{"formula": "a-SiO2 (4.1 OH/nm²)", "case": "reaction GeH4 → GeH3* + H* (with the H going to the surface's O, opening one of the surface's Si-O bonds), slab cell with a surface area of 1.45 nm²", "xc": "r2SCAN+rVV10", "remark": "one patch of a glass that a learned potential made; the reference surface relaxed to a lower form; the slab has a lower form", "d(H–O) of the new bond in the product [Å]": 0.97, "d(Ge–Si) of the new bond in the product [Å]": 2.37}